Ti10SiGe (C2/m)
functional: SCAN+rVV10
remark: doubtful: it includes the strain energy of another functional's geometry
Ti5Si–Ti5Ge mixing energy (Cmmm endmembers as reference): 1.006 meV atom⁻¹